Computed values

According to transition-state theory on r2SCAN+rVV10, butylphosphonic acid adsorbed on methylated a-SiO2 slab modeling SiOCH, bearing 2.8 Si-CH3 groups and 1.4 OH groups per nm² (1.45 nm² supercell, gas pressure 10 Pa) (remark: not checked against measurements; one patch of a glass that a learned potential made; the slab may have a lower form) has a log10 of the equilibrium site occupancy (fraction of sites) by the intact molecule at 250 °C, neglecting reactions of -3.6. According to transition-state theory on rev-vdW-DF2//r2SCAN+rVV10, (cyclopentadienyl)tris(dimethylamido)hafnium adsorbed on a full inhibitor layer of benzenethiol (bound by PhSH + OH* → C6H5S* + H2O; 4.2 per nm²) on a-HfO2 with a surface OH coverage of 6.7 per nm² (1.19 nm² supercell, gas pressure 10 Pa) (remark: not checked against measurements; one patch of a glass that a learned potential made; with estimated vibrations) has a log10 of the equilibrium site occupancy (fraction of sites) by the intact molecule at 250 °C, neglecting reactions of -9.0. According to transition-state theory on optB88-vdW//r2SCAN+rVV10, tetrakis(ethylmethylamido)hafnium adsorbed on a full inhibitor layer of 3-hexyne (bound by hexyne → C6H9* + ½ H2; 3.2 per nm²) on bare (0001) face of ruthenium (1.57 nm² supercell, gas pressure 10 Pa) (remark: not checked against measurements; with estimated vibrations) has a log10 of the equilibrium site occupancy (fraction of sites) by the intact molecule at 250 °C, neglecting reactions of -7.2. At the transition-state theory on ωB97M-V//r2SCAN+rVV10 level, dicarbonyl(methylcyclopentadienyl)(nitrosyl)molybdenum adsorbed on a full inhibitor layer of bis(dimethylamino)dimethylsilane (bound by SiMe2(NMe2)2 + H* → SiC4H12N* + C2H7N; 1.8 per nm²) on a-Al2O3 with a surface OH coverage of 7.2 per nm² (1.11 nm² supercell, gas pressure 10 Pa) (remark: not checked against measurements; one patch of a glass that a learned potential made; the slab has a lower form; with estimated vibrations) shows a log10 of the equilibrium site occupancy (fraction of sites) by the intact molecule at 250 °C, neglecting reactions of -8.0.